{"compound": "LaScCu2", "space_group": "R-3m, rhombohedral", "method": "DFT-r2SCAN", "R(450 nm) [%]": 51, "R(550 nm) [%]": 51, "R(633 nm) [%]": 59, "R(650 nm) [%]": 58}
{"compound": "Ir2Si", "space_group": "Pnma, orthorhombic", "method": "DFT-r2SCAN", "R(450 nm) [%]": 51, "R(550 nm) [%]": 54, "R(633 nm) [%]": 55, "R(650 nm) [%]": 55}